formula & space group & system & theory & remark & result \\
\hline
B1 Ba1 Bi1 S4 & No. 12 & V$_{S}$ center, on the 4i (0.34, 0, 0.95) site & HSE06 & - & ε(2+/0) − E$_v$ 1.77 eV; E$_c$ − ε(2+/0) 1.01 eV; ε(0/2-) − E$_v$ 1.80 eV; E$_c$ − ε(0/2-) 0.98 eV \\
Al4 Ca1 S7 & No. 31 & Tb$_{Ca}$ center & r2SCAN with HSE06 band edges & 4f levels left out & ε(1+/0) − E$_v$ 3.55 eV; E$_c$ − ε(1+/0) 0.97 eV; ε(0/1-) − E$_v$ 3.94 eV; E$_c$ − ε(0/1-) 0.58 eV \\